Simulation summary

zinc-blende Si0.5Ge0.5, point defect Cu_Si, an ordered alloy, charge -2, spin 1/2, about Cs symmetry, nucleus: Si with 4 Ge at 2.41 Å, 2.41 Å from the atom with the most spin, mean of 2 alike; DD-PBE0 on HSE06 geometries; Voronoi spin population of the atom: 0.033 electrons
Si-I, point defect Rh_Si, charge 0, spin 1/2, about C3v symmetry, nucleus: Si with 4 Si at 2.35 to 2.36 Å, 7.79 Å from the atom with the most spin, mean of 3 alike; r2SCAN on HSE06 geometries (remark: sensitive to the k-mesh); Voronoi spin population of the atom: 0.016 electrons